We ran r²SCAN on a neutral vacant oxygen site (next to 1 Nb and 1 W) in NbO$_{10}$VW$_2$ (P4mm) (calculated in a cell of 28 atoms) and found that its average outward movement of the atoms coordinating the defect site is -0.173 Å and its maximum host-atom displacement is 0.808 Å.
We ran r²SCAN on the (1 0 0) surface of Ag$_3$Ba$_2$S$_2$Se$_2$ (I4/mmm) (9.5 Å slab) and found that its E$_{surf}$ is 0.4 J m⁻².
When Ba2Ir2BGe2 (C2/m) is calculated with HSE06, the density of electronic states g(E) within roughly 0.4 eV on either side of the Fermi level is 0.285 states/eV per atom.
When Cu4Al3GaSe2Te6 (P1) is calculated with HSE06, the computed band gap E$_g$ is 0.8 eV.
We ran SOGGA on a neutral vacant tellurium site (next to 1 Cd, 2 Pb and 3 Sn) in CdPbSn$_2$Te$_4$ (P2/m) (32-atom supercell, referenced to the pure elements) (remark: doubtful: it includes the strain energy of another functional's geometry) and found that its defect formation enthalpy ΔH$_f$ is 2.1 eV.
We ran vdW-DF2 on a sheet of CaCl$_2$O$_2$Pb$_2$ (C2/m) (2-layer) and found that its electron affinity (EA) is 3.5 eV.
We ran r²SCAN on the (10-11) surface of Ag$_2$SrTe$_2$ (P-3m1) (7.1 Å slab) and found that its E$_{surf}$ is 0.2 J m⁻².
When Cu$_2$O$_4$Zn (Fd-3m) is calculated with HSE06, the total magnetic moment per atom is 0.6 μB/atom.